{"formula": "Be–Y pair (neutral atoms, isolated)", "case": "lowest electronic state found, relative to the separate atoms", "xc": "scalar-relativistic CCSD(T)", "remark": "not checked against measurements", "interaction energy at a separation of 0.1 Å [eV]": 10732.4, "interaction energy at a separation of 0.125 Å [eV]": 7412.4, "interaction energy at a separation of 0.15 Å [eV]": 5355.6, "interaction energy at a separation of 0.2 Å [eV]": 3101.8, "interaction energy at a separation of 0.25 Å [eV]": 2003.9, "interaction energy at a separation of 0.3 Å [eV]": 1386.4}
{"formula": "gas-phase reaction Co(acac)(CO)2 + H2 → CoH(CO)2 + Hacac", "case": "acac: acetylacetonato", "xc": "ωB97M(2)//PBE0-D3(BJ)", "remark": "not checked against measurements; a ground state's spin is unsure", "298 K reaction enthalpy [kJ/mol]": 187.8}
{"formula": "the gas-phase ion-pair formation e⁻ + Ta(NtBu)H2 → Ta(NtBu)H⁺ + H⁻ + e⁻", "xc": "CCSD(T)//ωB97X-D3(BJ)", "remark": "not checked against measurements", "thermochemical threshold at 0 K [eV]": 9.13}
{"formula": "Si(100)-p(2×2) (clean, buckled dimers)", "case": "Cl atom (bonded to Ga) of intact adsorbed GaCl3, coverage 0.85 per nm²", "xc": "PBEsol ΔSCF on r2SCAN+rVV10 geometries", "remark": "its lab check passed, but had no case like this; partly dissociated, with a bond stretched by over 18%; at best metastable, as a reacted form is lower", "Cl 2p3/2 binding energy (referenced to the vacuum level of the adsorbate-free surface, calibrated to one measured line) [eV]": 204.00}
{"formula": "adsorbed layer of N atoms on Hf/N-terminated HfN(100)", "case": "1.03 nm² cell", "xc": "rev-vdW-DF2", "remark": "not checked against measurements; the surface itself rearranges; the program warned about an electronic state; may be far too high, as forms that rebuild the surface were set aside", "ΔE_f per adsorbate at 5.8 nm^-2 vs. N2(g), mean [eV]": 0.45, "ΔE_f per adsorbate at 7.8 nm^-2 vs. N2(g), mean [eV]": 0.48, "ΔE_f per adsorbate at 9.7 nm^-2 vs. N2(g), mean [eV]": 0.50}
{"formula": "gaseous Sn(NH2)3", "case": "name: triamidotin", "xc": "PBE0-D3(BJ)//ωB97X-D3(BJ)", "remark": "not checked against measurements", "first vertical ionization energy [eV]": 7.43, "VEA [eV]": 1.27, "EA_ad [eV]": 1.86, "VDE (anion) [eV]": 2.20}
{"formula": "hexagonal HfNi3", "sg": "P63/mmc, hexagonal", "case": "r2SCAN structure", "xc": "PBEsol + Boltzmann transport with a constant mean free path", "remark": "not checked against measurements", "relative resistivity change in a transverse magnetic field (orbital effect, averaged over three axes, B times mean free path of 100 T nm) [%]": 1.4, "relative resistivity change in a transverse magnetic field (orbital effect, averaged over three axes, B times mean free path of 1000 T nm) [%]": 52, "longitudinal orbital MR ratio [ρ(B) − ρ(0)]/ρ(0) at Bℓ = 100 T nm, three-axis mean [%]": 0.41, "longitudinal orbital MR ratio [ρ(B) − ρ(0)]/ρ(0) at Bℓ = 1000 T nm, three-axis mean [%]": 8.9}
{"formula": "2,2,6,6-tetramethyl-3,5-heptanedione (enol) adsorbed on W(110), with half a layer of O in threefold hollows (2×1)", "case": "coverage 0.59 per nm², intact", "xc": "r2SCAN+rVV10", "shortest O(adsorbate)-W(surface) bond length [Å]": 2.21, "maximum change in O–H bond length upon adsorption [Å]": -0.050, "maximum change in C–O bond length upon adsorption [Å]": 0.019, "maximum adsorption-induced C–C bond length change [Å]": -0.013}
{"formula": "a-SiO2 (4.1 Si-CH3/nm²)", "case": "C atom (in C11H20O2; bonded to 2 C and O) of reacted 2,2,6,6-tetramethyl-3,5-heptanedione (enol) (turned into C12H23O2 (with CH3 from the slab, on Si)), coverage 0.34 per nm²", "xc": "PBEsol ΔSCF on r2SCAN+rVV10 geometries", "remark": "its lab check passed, but had no case like this; one small patch, and a learned potential made the glass; other products may be lower", "C 1s binding energy (referenced to the vacuum level of the adsorbate-free surface, calibrated to one measured line) [eV]": 290.58}
{"formula": "orthorhombic HZO (HfZrO4)", "sg": "Cmmm, orthorhombic", "case": "point defect In_Hf", "xc": "HSE06 hybrid DFT", "nearest-neighbor In-O distance (charge state +1) [Å]": 2.03, "distance of the In atom from the lattice site, charge +1 [Å]": 0.33, "nearest-neighbor In-O distance (charge state 0) [Å]": 2.12, "distance of the In atom from the lattice site, charge 0 [Å]": 0.11, "nearest-neighbor In-O distance (charge state -1) [Å]": 2.14, "distance of the In atom from the lattice site, charge -1 [Å]": 0.00}
{"formula": "In–N bond cleavage in In(OH)2(H2O)-NHIn(OH)2(H2O) (a cluster model of InN) by F⁻ in aqueous solution", "case": "3 further explicit waters, etchant at 1 mol/L, a path on which the metal first binds the new group", "xc": "ωB97M-V/SMD//B3LYP-D4", "remark": "this method missed its lab check; the change with temperature is unreliable; the metal has fewer neighbors than in many solids, so may react far more easily than its film; the metal may hold too few waters; ωB97M-V's barriers on metals are below measured ones; forms with a further bridge, which can be much lower, were left out", "ΔG‡ at 80 °C (maximum rise in G from the reactants or any prior minimum) [kJ/mol]": 71.8, "log10 of the reaction rate per bond in 1/s from the Eyring equation at 80 °C with 1 M etchant": 2.2}
{"formula": "wurtzite AlN with Zn on 8.33% of the cation sites and Hf on 8.33% of the cation sites", "case": "(0001) film at 0% biaxial strain, one quasi-random Al40Zn4Hf4N48 cell, single domain", "xc": "r2SCAN meta-GGA", "remark": "the same calculation in r2SCAN+rVV10 missed its lab check", "effective piezoelectric coefficient d33,f of a clamped film along the film normal [pm/V]": 5.25}
{"formula": "Mo in place of one Nb atom 0.7 Å below the Si-terminated NbSi2(10-12) surface", "xc": "RPBE on rescaled rev-vdW-DF2 geometries", "remark": "the same calculation in rev-vdW-DF2 missed its lab check on pure metals", "E_f(Mo_Nb) with respect to solid Mo and Nb [eV]": 0.13, "E_segr from a like site at 4.1 Å depth to this site (negative if exothermic) [eV]": -0.18}
{"formula": "cubic indium oxide", "case": "(N_O + Ga_In) complex, charge -1, on the In site with 6 O at 2.18 Å, atom: Ga with 1 N at 1.98 Å and 5 O at 2.09 to 2.11 Å, part of the defect", "xc": "HSE06 ΔSCF on r2SCAN geometries", "remark": "such values missed their lab check, which had only other elements", "Ga 2p core-level binding energy shift relative to substitutional Ga on the In site in charge state 0 [eV]": -0.71}
{"formula": "Al–S pair (neutral atoms, isolated)", "case": "lowest electronic state found, classical scattering by the repulsive part of the potential, S striking Al at rest, by laboratory energy", "xc": "scalar-relativistic r2SCAN", "remark": "not checked against measurements", "elastic stopping cross section at 219 eV [eV Å²]": 311, "elastic stopping cross section at 656 eV [eV Å²]": 491, "elastic stopping cross section at 2188 eV [eV Å²]": 757, "elastic stopping cross section at 6565 eV [eV Å²]": 912}
{"formula": "gas-phase dissociative electron attachment e⁻ + Si(OH)(OEt)3 → Si(OH)(OEt)2 + OEt⁻", "xc": "r2SCAN-D4//ωB97X-D3(BJ)", "remark": "not checked against measurements", "thermochemical threshold at 0 K [eV]": 3.45}